Simulation summary

rev-vdW-DF2 run on CN* on N/Ti-terminated TiN(100), A = 1.07 nm² finished: work function (0.9 per nm²) = 4.05 eV, mean Bader charge per adsorbate (0.9 per nm²) = -0.79 e, work function (1.9 per nm²) = 4.80 eV, mean Bader charge per adsorbate (1.9 per nm²) = -0.76 e, work function (2.8 per nm²) = 5.44 eV, mean Bader charge per adsorbate (2.8 per nm²) = -0.74 e
rev-vdW-DF2//r²SCAN+rVV10 run on F-covered Mo(100) at a coverage of 10.1 F atoms/nm², starting from the clean surface, cell area 0.79 nm² (remark: r2SCAN+rVV10 missed its lab check on level shifts; r2SCAN+rVV10's magnetism here may be an artefact) finished: work function = 5.99 eV, change in work function from the unmodified surface = 1.63 eV